Calculated properties

According to DFT-r2SCAN, CuAs2O6 (space group P4_2/mnm) has a formation energy per atom of -1.06 eV atom⁻¹.

According to DFT-r2SCAN, Cr2ZrS4 (space group C2/m) has a formation energy per atom of -1.26 eV atom⁻¹.

At the r²SCAN+rVV10 level, Hg5At2 (space group C2/m) shows a formation energy per atom of -0.09 eV atom⁻¹.

According to DFT-r2SCAN, Y3Rh2Ge7 (space group Cmmm) has a formation energy per atom of -0.71 eV atom⁻¹.